DFT results

- Ba2NbZrO6 (P4/mmm): DFT (PBE) unit cell dimension a 4.181 Å, c 8.379 Å, ρ 6.290 g/cc, average nearest-neighbour interatomic distance 2.247 Å, minimum first-shell coordination distance d_min of O 2.044 Å, distance from oxygen to the furthest atom in its first coordination sphere 2.146 Å